Calculated properties

At the DD-r2SCANH level, NaLi(N3)2 (P-1) shows a calculated bandgap of 7.3 eV.
According to r²SCAN, CaCuO2 (P4/mmm) has a calculated bandgap of 0.0 eV. Measurements on it find a band gap of 1.5 eV.